DFT results

Ga2 Mg1 N4 Sn1 (I-42m, #121), at 600 K by r²SCAN -> frequency below which heat is carried in 100 nm grains (50%) 108 cm-1, frequency below which heat is carried in 100 nm grains (90%) 216 cm-1
Cr4 Cu1 Ge1 S8 (F-43m, #216) by r²SCAN (remark: without LO-TO splitting) -> highest zone-center phonon frequency 377 cm-1